Simulation summary

MgAl2O4 in R32 by r2SCAN → mass density 2.15 g/cm3, signed distance to the hull of all other phases (positive above) 243 meV/atom [expt.: MgAl2O4 (spinel, Fd-3m): density = 3581 kg/m³]
Cd6Nb6O19Se2 in I-42d by r2SCAN → mass density 6.12 g/cm3, signed distance to the hull of all other phases (positive above) 32 meV/atom, cohesive energy (E_coh) 5.42 eV atom⁻¹
CaPdH in P213 by PBEsol → mass density 5.53 g/cm3, DOS(EF) 0.15 per eV per atom
sodium peroxide in Cmce by r2SCAN+rVV10 → mass density 2.58 g/cm3, signed distance to the hull of all other phases (positive above) 14 meV/atom, cohesive energy (E_coh) 3.21 eV atom⁻¹ [expt.: Na2O2 (P-62m): density = 2.61 g/cm³]
Cu3Tl2Ga8Pb2 in I4/mmm, no spin by r2SCAN → mass density 8.44 g/cm3, cohesive energy (E_coh) 2.97 eV atom⁻¹, DOS(EF) 0.413 per eV per atom
CaPb2Br6 in Immm by r2SCAN → mass density 5.34 g/cm3, signed distance to the hull of all other phases (positive above) 52 meV/atom, cohesive energy (E_coh) 3.17 eV atom⁻¹
KCdScTe3 in Cmcm by PBEsol → mass density 5.11 g/cm3
Li2SrNi2N2 in Cmmm by r2SCAN+rVV10 → mass density 4.46 g/cm3, signed distance to the hull of all other phases (positive above) -24 meV/atom, cohesive energy (E_coh) 4.06 eV atom⁻¹, DOS(EF) 0.35 per eV per atom
Zr2B2C in R-3m by r2SCAN → mass density 6.28 g/cm3, signed distance to the hull of all other phases (positive above) 35 meV/atom, cohesive energy (E_coh) 7.28 eV atom⁻¹, DOS(EF) 0.09 per eV per atom
PbHgBr3 in C2/m by optB86b-vdW → mass density 6.26 g/cm3, signed distance to the hull of all other phases (positive above) 80 meV/atom
ReCuAl2 in Fm-3m by r2SCAN → mass density 9.34 g/cm3, cohesive energy (E_coh) 4.77 eV atom⁻¹, DOS(EF) 0.385 per eV per atom
ThPtAu in P-6m2 by PBE → mass density 15.33 g/cm3, signed distance to the hull of all other phases (positive above) 122 meV/atom, cohesive energy (E_coh) 5.82 eV atom⁻¹, DOS(EF) 0.93 per eV per atom
TlVO2F2 in Amm2 by r2SCAN → mass density 6.02 g/cm3, signed distance to the hull of all other phases (positive above) 22 meV/atom, cohesive energy (E_coh) 4.81 eV atom⁻¹
ScPtP in Pnma by r2SCAN → mass density 9.50 g/cm3, signed distance to the hull of all other phases (positive above) -10 meV/atom, cohesive energy (E_coh) 5.72 eV atom⁻¹, DOS(EF) 0.05 per eV per atom
ZnSb2 in P43212 by r2SCAN+rVV10 → mass density 6.37 g/cm3, cohesive energy (E_coh) 2.41 eV atom⁻¹
BaAl(BO3)F2 in P63/m by r2SCAN → mass density 4.47 g/cm3, signed distance to the hull of all other phases (positive above) -21 meV/atom, cohesive energy (E_coh) 6.21 eV atom⁻¹